Calculated properties

Task: estimate the r²SCAN result for a random mixed crystal of (CoxRh1−x)2MnGe (x = 0.75) (space group Fm-3m, #225).
Answer: average magnitude of the local Co spin moment (atomic spheres) 1.18 Bohr magnetons, average magnitude of the local Rh spin moment (atomic spheres) 0.23 Bohr magnetons and average magnitude of the local Mn spin moment (atomic spheres) 3.34 Bohr magnetons

Task: estimate the r²SCAN result for the Zn2SnSiAs4(110) surface (space group I-4, #82) (top layer ZnSnAs2, then As, from the bulk band edges).
Answer: electron affinity χ 4.11 eV